Crystal	Space group	Functional	Result	experiment
RbLuW2O8	I-4	HSE06	atomic volume 14 Å^3/atom	-
dhcp Nd	-	r²SCAN	shear modulus μ 18 GPa; Young's modulus 45 GPa	shear modulus = 16.3 GPa (α, double close-packed hexagonal, 300 K), Young's modulus = 38 GPa (dhcp)
RbCrF4	P4/mbm	r²SCAN+rVV10	calculated min. direct gap 2.69 eV	-
La3Bi5Se12	Cm	r²SCAN+rVV10	E_f -1.1 eV atom⁻¹	-